First-principles data

Formula & Space group & System & Method & Result \\
\hline
Ba₂IrO₄ & I4/mmm, no. 139 & [100]–[001] shear strain: +2.4% & optB88-vdW & density of states within about 0.2 eV of the Fermi energy 0.565 states/eV per atom; total energy per atom referenced to zero strain 1.223 meV atom⁻¹; shear stress component 1.071 GPa \\
MgRhCu2 & I-4m2 & on the lattice of MgAgCu2 & rSCAN & density of states within about 0.2 eV of the Fermi energy 0.542 states/eV per atom; average Fermi velocity 4.643 10⁵ m/s \\
scandium phosphide (ScP) & P6₃/mmc, no. 194 & - & DFT (PBEsol) & density of states within about 0.2 eV of the Fermi energy 0.154 states/eV per atom \\
ordered VW₀.₅Mo₀.₅ & Fm3̄m, no. 225 & at 1.5 GPa & DFT-LDA & density of states within about 0.2 eV of the Fermi energy 0.651 states/eV per atom; average Fermi velocity 6.794 10⁵ m/s \\
NbNi₂Ga & P4/mmm, no. 123 & - & DFT (PBEsol) & density of states within about 0.2 eV of the Fermi energy 0.675 states/eV per atom; average Fermi velocity 4.593 10⁵ m/s; G_VRH 75.02 GPa; polycrystalline Young's modulus (Hill) 199.8 GPa; elastic modulus C11 258.1 GPa; elastic modulus C12 160.3 GPa \\
YCo₂Ag & P4/mmm, no. 123 & in the unit cell of ScCo₂Ag & DFT (PBEsol) & density of states within about 0.2 eV of the Fermi energy 0.964 states/eV per atom; average Fermi velocity 2.579 10⁵ m/s; spin polarisation near the Fermi level -80.51 %; largest atomic spin magnetic moment 0.914 Bohr magnetons \\
TaW₅ & P3̄m1, no. 164 & - & LAK & density of states within about 0.2 eV of the Fermi energy 0.305 states/eV per atom \\
CaAg₄P₂ & Cmmm, no. 65 & (001) biaxial strain, ε = -1.6% & MS-B86bl & density of states within about 0.2 eV of the Fermi energy 0.239 states/eV per atom \\